{"compound": "MnZnOS", "space_group": "P3m1", "system": "-2.25% uniaxial strain along [0001], other dimensions held", "method": "PBE", "lowest optical phonon at the zone centre (negative if imaginary) [cm⁻¹]": 74.03}
{"compound": "SiGe", "space_group": "Pmm2", "method": "GFN1-xTB (tight binding)", "lowest optical phonon at the zone centre (negative if imaginary) [cm⁻¹]": 61.24}
{"compound": "Na4AsBr", "space_group": "I4/mmm", "method": "PBE", "remark": "doubtful", "lowest optical phonon at the zone centre (negative if imaginary) [cm⁻¹]": -45.78}
{"compound": "GaCuNaS3", "space_group": "Imm2", "method": "MACE-MPA-0 (machine-learned potential)", "lowest optical phonon at the zone centre (negative if imaginary) [cm⁻¹]": -197.2}